compound; case; method; remark; DOS spin polarization near EF [%]
Ni3Fe; (111) slab, approx. thickness 10 Å, Pt instead of the outermost Ni; GGA-PBEsol; doubtful; -52.26